First-principles data

When Ga<sub>3</sub>LaSrO<sub>7</sub> (space group Cmm2, No. 35) is calculated with DFT (r2SCAN), the elastic constant (C44) is 35.5 GPa, the elastic constant (C55) is 40.1 GPa and the elastic constant (C66) is 45.3 GPa.
We ran DFT (r2SCAN) on NdRbO<sub>2</sub> (space group R-3m, No. 166) and found that its distance to the next valence band is 0.00 eV.